N on As's site at the As core of the perfect 60° dislocation in GaAs (space group F-43m) (Burgers vector 1/2⟨110⟩, line along ⟨110⟩, glide plane (111), core structure: glide set, with a 5/7 ring and a single period, one defect per 16.0 Å of line) was studied in r²SCAN, where its distance between nitrogen and its closest atom in the bulk, charge 0 equals 2.07 Å, its Löwdin charge of N in the bulk, charge state 0 equals -0.71 e and its bulk defect relaxation volume (q = 0) equals -29.3 Å³.
N replacing C at the Si-core Frank partial of vacancy type in silicon carbide (space group P63mc, #186) (4H polytype, b = 1/4[0001], line direction ⟨11-20⟩, fault plane (0001), lowest-energy core found, one defect every 12.3 Å along the line) was studied in r²SCAN, where its shortest bond length of N at the dislocation core in the +1 charge state equals 1.82 Å, its Löwdin Q(N), core site, charge state +1 equals -0.87 e, its distance from the dislocation core center to the most stable site, q = +1 equals 3.9 Å and its excess Voronoi volume, in the undecorated dislocation core, of the lowest-energy site for defect charge +1 equals -6.8 %.